ordered SnSi₁.₅Ge₁.₅C (C2, No. 5) / DFT-r2SCAN / calculated width of the largest electronic gap close to EF: 0.264 eV / calculated highest occupied to lowest unoccupied eigenvalue gap: 0.264 eV
Ge3Si13 (Pmm2), neutral Li interstitial, 32-atom cell / AM05 / calculated width of the largest electronic gap close to EF: 0.339 eV / calculated highest occupied to lowest unoccupied eigenvalue gap: 0.000 eV
ordered GaTe₀.₂₅Se₀.₇₅ (P2₁/m, No. 11), neutral Se-on-Ga antisite defect (site 1 of 4), 32 atoms/cell / HSE06+D3(BJ) (remark: doubtful) / calculated width of the largest electronic gap close to EF: 0.722 eV
ordered CuAlS₀.₅Te₁.₅ (C2, No. 5), Cl-for-Te substitution (site 1 of 2), on 1 of 12 sublattice sites / DFT-HSE06 / calculated width of the largest electronic gap close to EF: 1.873 eV / calculated highest occupied to lowest unoccupied eigenvalue gap: 0.000 eV
Sr₂HFCl₂ (P-4m2, No. 115) / WC / calculated width of the largest electronic gap close to EF: 4.209 eV / calculated highest occupied to lowest unoccupied eigenvalue gap: 4.209 eV
TiGe₃O₈ (Pmmm, No. 47) / DFT-HSE06 / calculated width of the largest electronic gap close to EF: 3.138 eV / calculated highest occupied to lowest unoccupied eigenvalue gap: 3.138 eV
NaAgF₄ (I4/mcm, No. 140), neutral vacancy on the Na sublattice, 24 atoms/cell / DD-PBE0 (remark: doubtful: the moment doesn't fit the electron count, so bands are partly filled on this k-mesh) / calculated width of the largest electronic gap close to EF: 3.534 eV / calculated highest occupied to lowest unoccupied eigenvalue gap: 0.000 eV / M_tot per cell: 0.750 μ_B / maximum spin magnetic moment on a single atom: 0.099 μ_B
SiSe₂ (P2₁/c, No. 14), Pd-for-Si substitution (site 2 of 2), on 1 of 8 sublattice sites / sX-LDA (remark: doubtful: the moment doesn't fit the electron count, so bands are partly filled on this k-mesh) / calculated width of the largest electronic gap close to EF: 0.238 eV / calculated highest occupied to lowest unoccupied eigenvalue gap: 0.000 eV / M_tot per cell: 0.995 μ_B / maximum spin magnetic moment on a single atom: 0.307 μ_B; vs observed: undoped SiSe2 (phase not stated): band gap 2.4 eV
ordered Ag₃Ta₀.₅Nb₀.₅S₄ (P-4m2, No. 115), neutral Nb-on-Ag antisite defect (site 2 of 3), 32 atoms/cell / r2SCAN+D3(BJ) / calculated width of the largest electronic gap close to EF: 0.668 eV / calculated highest occupied to lowest unoccupied eigenvalue gap: 0.581 eV
CsTe (Pbam, No. 55) / r2SCAN+SOC / calculated width of the largest electronic gap close to EF: 1.230 eV / calculated highest occupied to lowest unoccupied eigenvalue gap: 1.230 eV
Ca₂GeS₄ (P2₁, No. 4), Se-for-S substitution (site 3 of 4), on 1 of 16 sublattice sites / HISS / calculated width of the largest electronic gap close to EF: 3.927 eV / calculated highest occupied to lowest unoccupied eigenvalue gap: 3.927 eV
baddeleyite-type TiO2 (P21/c) / DSH / calculated width of the largest electronic gap close to EF: 4.550 eV / calculated highest occupied to lowest unoccupied eigenvalue gap: 4.550 eV; vs observed: TiO2 (anatase, I41/amd): band gap 3.2 eV (bulk value)
In4Al3P6As (R3m), neutral P-on-In antisite (site 2 of 4), 42-atom cell / DFT-HSE06 / calculated width of the largest electronic gap close to EF: 0.617 eV / calculated highest occupied to lowest unoccupied eigenvalue gap: 0.617 eV
LaOH (R-3m, No. 166), neutral vacancy on the La sublattice, 24 atoms/cell / DFT-HSE06 / calculated width of the largest electronic gap close to EF: 1.201 eV / calculated highest occupied to lowest unoccupied eigenvalue gap: 0.000 eV / M_tot per cell: 1 μ_B / maximum spin magnetic moment on a single atom: 0.051 μ_B
Hg2Zn2S3Te (Pm), P substituting for S (site 3 of 6), 1 in 12 / DFT-HSE06 / calculated width of the largest electronic gap close to EF: 0.424 eV / calculated highest occupied to lowest unoccupied eigenvalue gap: 0.000 eV
pyrite-type GeN₂ / r2SCAN+rVV10 / calculated width of the largest electronic gap close to EF: 3.029 eV / calculated highest occupied to lowest unoccupied eigenvalue gap: 3.029 eV